Computed values

According to ωB97M-V//ωB97X-D3(BJ), the gas-phase oxidative addition Rh(hfac)(CO)2 + SiH2Cl2 → RhH(SiHCl2)(hfac)(CO)2 (hfac: hexafluoroacetylacetonate) (remark: this method missed its lab check on activation energies) has an activation enthalpy at 298 K (from separated reactants, singlet path) of 46.8 kJ/mol.
According to PW6B95-D3(BJ)//ωB97X-D3(BJ), the gas-phase abstraction Cu(P(CH3)3)Cp + O → Cu(P(CH2)(CH3)2)Cp + OH (remark: the same calculation in ωB97M-V missed its lab check on activation energies; the saddle lies below the separated products) has an activation enthalpy at 298 K (from separated reactants, triplet path) of -105.0 kJ/mol.